Computed values

| formula | symmetry | system | theory | remark | effective mass of electrons [m₀] | measured |
|---|---|---|---|---|---|---|
| monoclinic C6H14O5 | C2 | under 1.5 GPa pressure | rVV10 | - | 3.27 | - |
| monoclinic PbGe4O9 | C2 | ε = +3.6% along [100], all other strain components zero | DFT-PBEsol | - | 1.42 | - |
| InS | Pnnm | +3% uniaxial strain along [100] | DFT (r2SCAN) | - | 0.42 | unstrained InS (orthorhombic, Pnnm): electron mass 0.4 m_e |
| chalcopyrite AgAlS2 | I-42d | +3% shear strain between [110] and [001] | DFT-PBEsol | - | 0.21 | - |
| B4 MgSe | - | -0.75% axial strain in the [11-20] direction | DFT-PBEsol | - | 0.19 | - |
| tetragonal Ag2GaAsSe4 | I-4 | - | AM05 | - | 0.39 | - |
| W3MoO12 | I4mm | at 12 GPa | DFT (r2SCAN) | doubtful | 0.26 | - |
| Ge2H6O2S | Cmcm | - | MS0 | - | 0.80 | - |